DFT results

## TaMo3Se8 (space group Pm)
r²SCAN results
remark: doubtful: it includes the strain energy of another functional's geometry
formation energy from the elements: -0.8 eV per atom

## (10-10)-oriented CsVMo2O8 surface (space group P-3m1), slab thickness = 4.9 Å
PBEsol+SOC results
ionization potential (IP): 5.3 eV